Crystal  Symmetry  Method  Result
MnAlB  C2/m  r2SCAN  volume 10.4 Å³/atom
monoclinic SrCaO₄  C2, no. 5  r2SCAN, harmonic  minimum optical phonon frequency at q = 0 (r2SCAN, imaginary given as negative) 132 cm⁻¹; highest zone-centre mode frequency from r²SCAN, neglecting LO–TO splitting 885 cm⁻¹; minimum r2SCAN phonon frequency at cell-doubling zone-boundary points (negative if imaginary) 71 cm⁻¹; softest unstable phonon frequency calculated with the r2SCAN functional (negative, or 0 if there is none) 0 cm⁻¹; maximum phonon energy ħω_max (r²SCAN) 886 cm⁻¹; r2SCAN phonon frequency averaged over all modes 310 cm⁻¹
PtCrO4  I41md  r2SCAN+U  density 8.41 g/cm^3; decomposition energy (negative if stable) -14 meV per atom; DOS(EF) 0.33 per eV per atom
trigonal Np₂O₂S  P3̄m1, no. 164  r2SCAN  net magnetic moment μ 0.00 μ_B/atom